First-principles data

Crystal; Symmetry; System; Functional; Calculated band gap [eV]
hexagonal Mg3PtPd2Ga3(10-10) slab; P-62m; 12.0 Å thick film; DFT (PBEsol); 0.0
Zn3In; -; (001) film, about 8 Å thick, with Cd for the outermost In; HSE12s; 0.0
orthorhombic SrNi2Si; Pmmn; -; HSE06 hybrid DFT; 0.0
GeSiCSn; Pmm2; (100) surface, 16.2 Å film; HSE06 hybrid DFT; 0.0
TaPd5Zn4; P4/mmm; (110) surface, 6.0 Å film; vdW-DF2; 0.0
orthorhombic KTlCdSnTe4(010) slab; I222; 12.6 Å thick film; HSE06 hybrid DFT; 2.0
rhombohedral WCo; R-3m; -; HSE06 hybrid DFT; 0.0
monoclinic Sr3Au2Ga4; C2/m; -; HSEsol; 0.0